DFT results

compound, space group, system, functional, remark, result
CdHg2Te3, Pmm2, "substitutional Sb on the Te site (site 3 of 4), 16.7% Sb-doped", BEEF-vdW, -, calculated energy separation between the highest filled and lowest empty states 0.000 eV
SnGe3Se3Te, R3m, "substitutional Cu on the Sn site, on 1 of 4 sublattice sites", r²SCAN, -, calculated energy separation between the highest filled and lowest empty states 0.000 eV
In2Ga2BAs5, Cm, "substitutional N on the As site (site 2 of 5), on 1 of 15 sublattice sites", LDA, -, calculated energy separation between the highest filled and lowest empty states 0.000 eV
La2FeAlO6, I4/m, -, rev-vdW-DF2+U, not the ground state, calculated energy separation between the highest filled and lowest empty states 2.719 eV
wurtz-kesterite Li2CoSnS4, -, "substitutional Sb on the Co site, on 1 of 4 sublattice sites", r2SCAN0, -, calculated energy separation between the highest filled and lowest empty states 1.629 eV; net spin magnetic moment per cell 8 μB; highest spin moment of any atom 2.651 μB
NaAg3S2, Fd-3m, "substitutional Ni on the Ag site, on 1 of 12 sublattice sites", AK13, -, calculated energy separation between the highest filled and lowest empty states 0.744 eV
Mg2Zn2S3Te, P3m1, "neutral vacant Mg site (next to 1 S and 3 Te), supercell size: 32 atoms", HSE06, -, calculated energy separation between the highest filled and lowest empty states 0.000 eV
Ba4Sr2O5N, C2/c, pair in the far arrangement, HSE06, -, calculated energy separation between the highest filled and lowest empty states 2.376 eV; net spin magnetic moment per cell 2 μB; highest spin moment of any atom 0.836 μB
chalcopyrite zinc tin arsenide, -, -, PBEsol, -, calculated energy separation between the highest filled and lowest empty states 0.000 eV
Al3N2P, Cm, -, vdW-DF3-opt1, -, calculated energy separation between the highest filled and lowest empty states 0.141 eV
Cs4AsI, R-3m, -, r2SCAN+D3(BJ)-ATM, -, calculated energy separation between the highest filled and lowest empty states 0.145 eV
VMo2CrO6, R3, "neutral Mo self-interstitial, supercell size: 40 atoms", B3LYP, "doubtful: the moment doesn't fit the electron count, so bands are partly filled on this k-mesh", calculated energy separation between the highest filled and lowest empty states 0.000 eV; net spin magnetic moment per cell 2.25 μB; highest spin moment of any atom 2.304 μB
Ba2ZnBi2, C2/c, "substitutional S on the Bi site, on 1 of 12 sublattice sites", PBEsol, -, calculated energy separation between the highest filled and lowest empty states 0.000 eV
cubic barium zirconate, Pm-3m, "substitutional H on the O site, on 1 of 24 sublattice sites", PBEsol0, -, calculated energy separation between the highest filled and lowest empty states 0.000 eV
LiMgFeO3, C2, "neutral vacant Mg site, supercell size: 36 atoms", PBEsol, -, calculated energy separation between the highest filled and lowest empty states 0.146 eV
LuPdAs, P31m, "neutral Pd self-interstitial, supercell size: 27 atoms", HSE06, -, calculated energy separation between the highest filled and lowest empty states 0.000 eV
chalcopyrite magnesium silicon phosphide, -, "substitutional Mo on the Mg site, 6.25% Mo-doped", HSE06, -, calculated energy separation between the highest filled and lowest empty states 1.083 eV
Cs5Nb2S4Br9, Immm, "neutral antisite Nb on the Br sublattice (site 1 of 3), supercell size: 40 atoms", r²SCAN, -, calculated energy separation between the highest filled and lowest empty states 0.365 eV
UCd2O5, C2/c, "neutral U self-interstitial, supercell size: 32 atoms", HSE06, -, calculated energy separation between the highest filled and lowest empty states 1.142 eV; net spin magnetic moment per cell 6 μB; highest spin moment of any atom 1.768 μB
Y3In3ZrTe8, R-3m, "neutral antisite Zr on the In sublattice, supercell size: 30 atoms", HSE06, "doubtful: the moment doesn't fit the electron count, so bands are partly filled on this k-mesh", calculated energy separation between the highest filled and lowest empty states 0.000 eV; net spin magnetic moment per cell 2.501 μB; highest spin moment of any atom 1.341 μB
GaAlPAs, Pmm2, "neutral Ga-on-As antisite, 32-atom cell", HSE06, -, calculated energy separation between the highest filled and lowest empty states 0.100 eV; highest spin moment of any atom 0.001 μB
CsKSb3, Fmmm, "neutral vacant Sb site (8-fold site), supercell size: 30 atoms", rVV10, -, calculated energy separation between the highest filled and lowest empty states 0.000 eV
C40 CrSi2, P6222, "Sn substituting for Cr, 1 in 9", r²SCAN, -, calculated energy separation between the highest filled and lowest empty states 0.000 eV
Hf2TiVO8, Pmmm, -, HSE12s, -, calculated energy separation between the highest filled and lowest empty states 3.234 eV; highest spin moment of any atom 0.903 μB